## LaAlO3 [I4/mcm], neutral Al vacancy, 40-atom cell
DFT-r2SCAN results
net spin moment of the cell: 3 μB
largest spin moment on one atom: 0.222 μB

## In₃GaS₆ [R3]
DFT-PBEsol results
calculated widest gap near the Fermi level: 0.400 eV
calculated gap between filled and empty levels: 0.400 eV

## polar orthorhombic ZrO₂, (100) surface plane, 5.3 Å thick layer
revPBE results
remark: doubtful: it includes the strain energy of another functional's geometry
surface energy: 0.91 J/m²
expt.: ZrO2 (amorphous): mean surface energy 0.5 J/m² (surface in air, drop solution calorimetry)

## InGaAl₂O₆ [R3], neutral Ga vacancy, 40-site supercell, all Δμ = 0 relative to the elemental phases
DFT-PBEsol results
remark: doubtful: it includes the strain energy of another functional's geometry
formation energy: 8.95 eV